EtI adsorbed on bare W(110), adsorbed as the whole molecule, 0.88 per square nanometre | r²SCAN+rVV10 (remark: at best metastable, as a reacted form is lower in r2SCAN+rVV10) | shortest bond from adsorbate I to surface W 2.81 Å | largest adsorption-induced change in I-C bond length 0.095 Å | largest Δd(C-C) on adsorption -0.010 Å | largest adsorption-induced change in C-H bond length 0.008 Å